Computed values

Calculations on LaMnSi (P4/nmm) with r2SCAN, for the best-conducting or the mean polarisation (remark: above a zero of ε1 at 0.40 eV that is too damped to count) yield a lowest plasmon energy ħω_p (highest-conductivity or averaged polarization) of 14.04 eV.
Calculations on SbSe$_6$Te$_2$ (P$\bar{3}$1m) with r2SCAN+rVV10, for the best-conducting or the mean polarisation (remark: above a zero of ε1 at 0.52 eV that is too damped to count) yield a lowest plasmon energy ħω_p (highest-conductivity or averaged polarization) of 7.73 eV.